Computed values

EAM (force field) gives orthorhombic CoCuAl (space group Imma) a shear modulus (Hill average) of 46.27 GPa, a Young's modulus (Hill average) of 123.0 GPa, a Poisson's ratio (Hill average) of 0.330, a longitudinal speed of sound in a polycrystal of 5.500 km/s, a transverse speed of sound in a polycrystal of 2.773 km/s and an elastic Debye temperature of 386.4 K.